| Formula | Space group | measured | Functional | Energy of formation [eV/atom] |
|---|---|---|---|---|
| PdF2 | P21/c | PdF2 (phase not stated): formation enthalpy = -1.62 eV/atom (298 K) | r2SCAN | -1.30 |
| Fr2NbSCl5 | I4mm | - | r²SCAN+rVV10 | -1.90 |